DFT results

1. tetragonal In2ScYN4 in I-4m2: DFT-PBEsol (remark: without LO-TO splitting) highest phonon wavenumber at q = 0 (without LO–TO splitting) 522 cm⁻¹
2. cubic InCuAu in F-43m, with the lattice vectors of AuAgIn: PBE+SOC average DOS within approximately ±0.2 eV of the Fermi level 0.426 states/eV per atom, average Fermi velocity 9.982 10⁵ m/s
3. LuAuGe in P63mc: WC (remark: doubtful) average DOS within approximately ±0.2 eV of the Fermi level 0.133 states/eV per atom
4. CsCl-type AlCo: SevenNet-l3i5 (machine-learned potential) (remark: without LO-TO splitting) highest phonon wavenumber at q = 0 (without LO–TO splitting) 299 cm⁻¹
5. cubic PbGaY in F-43m: DFT-PBEsol computed E_g 0.0 eV
6. cubic ordered Mg2Sn0.25Si0.75 in Pm-3m: DFT-PBEsol volumetric mass density 2.484 g/cm^3, nearest-neighbor distance averaged over all atoms 2.771 angstrom, unit-cell parameter a 6.429 angstrom, Si–neighbour distance averaged over the 8 closest atoms 2.764 angstrom, Sn–neighbour distance averaged over the 8 closest atoms 2.844 angstrom
7. orthorhombic ordered PdGe0.5Si0.5 in Pmm2: DFT-PBEsol Poisson's ratio from the Hill-averaged bulk and shear moduli 0.366, aggregate compressional wave velocity V_P 4.982 km s⁻¹, polycrystalline transverse sound velocity 2.291 km s⁻¹, Debye temperature from elastic wave velocities 313.9 K
8. GaAl2P2N in I-4m2: DFT-PBEsol polycrystalline transverse sound velocity 4.156 km s⁻¹, Debye temperature from elastic wave velocities 543.0 K